Simulation summary

Crystal; System; Method; Remark; Result
AlH(CH₃)I(ads) → AlHI(ads) + CH₃(ads) on Al-terminated theta-CuAl₂(001); -; rev-vdW-DF2; this method missed its lab check; "activation energy from the adsorbed reactant 0.57 eV; E_TS relative to the gas-phase reactant -1.31 eV"
reaction H2* → 2 H* on Al/Sc-terminated Al3Sc(111) precovered with 13.8 N per nm²; slab cell with a surface area of 1.16 nm²; r2SCAN+rVV10//rev-vdW-DF2; "the same calculation in rev-vdW-DF2 missed its lab check on clean surfaces' barriers; the surface itself rearranges; the layer rearranges into a lower form than its reference; counts from the reactant's rearranged layer; the layer is metastable"; "activation energy from the adsorbed reactant 0.62 eV; reverse barrier height, E_b,rev, from products at infinite separation on the surface 2.52 eV"
dissociation of adsorbed N(CH₃)₂ into adsorbed CH₃NCH₂ and H on Ir(111); -; r2SCAN+rVV10//rev-vdW-DF2; the same calculation in rev-vdW-DF2 missed its lab check; activation energy from the adsorbed reactant 0.35 eV
the reaction CH3C(C)C(CH2)CH3* → CH3C(C)C(CH)CH3* + H* on Ru/Si-terminated CsCl-type RuSi(110); -; rev-vdW-DF2; this method missed its lab check; activation energy from the adsorbed reactant 0.70 eV
Si₂Cl₆(ads) → 2 SiCl₃(ads) on PtSi(011) (Si termination, cell axes b < a < c); -; rev-vdW-DF2; "this method missed its lab check; DFT didn't follow the whole path"; "activation energy from the adsorbed reactant 0.45 eV; E_TS relative to the gas-phase reactant -0.05 eV"
the reaction chain-C6* → 2 CCC* on Si-terminated tetragonal WSi2(112); chain-C6: a chain of bare carbon atoms; RPBE//rev-vdW-DF2; -; activation energy from the adsorbed reactant 2.52 eV
dissociation of SiClN(C(CH₃)(NCH₃))(CH₃)* into Me-amd* and SiCl* on Si-terminated CoSi₂(111); Me-amd: N,N'-dimethylacetamidinate; RPBE//rev-vdW-DF2; -; activation energy from the adsorbed reactant 1.27 eV
cleavage of hydrogen from surface-bound SiH₄, with SiH₃ and H both staying adsorbed, on tetragonal MoSi₂(112) terminated by silicon; -; rev-vdW-DF2; this method missed its lab check; "activation energy from the adsorbed reactant 0.46 eV; E_TS relative to the gas-phase reactant 0.23 eV"
CH₂OH* ⟶ CHOH* + H* at the Si-terminated (011) facet of RhSi (MnP structure type, lattice constants b < a < c); -; rev-vdW-DF2; this method missed its lab check; activation energy from the adsorbed reactant 0.81 eV
dissociation of CH₂CCH₂* into CH₂CCH* and H* on N-terminated ε-TaN(10-11); -; rev-vdW-DF2; this method missed its lab check; "activation energy from the adsorbed reactant 0.45 eV; E_TS relative to the gas-phase reactant -2.99 eV"
the reaction (Cp)* → cyclo[CCHCHCHCH]* + H* on Si-terminated NiSi2(111); -; optB88-vdW//rev-vdW-DF2; the same calculation in rev-vdW-DF2 missed its lab check; activation energy from the adsorbed reactant 1.44 eV
the reaction Al(N(CH3)2)2(acac)* → Al(N(CH3)2)(acac)* + N(CH3)2* on Al/Co-terminated CoAl(110); acac: acetylacetonate; r2SCAN+rVV10//rev-vdW-DF2; "the same calculation in rev-vdW-DF2 missed its lab check; the program warned about an electronic state; the slab's lower magnetic state isn't used"; "activation energy from the adsorbed reactant 1.13 eV; E_TS relative to the gas-phase reactant -1.86 eV"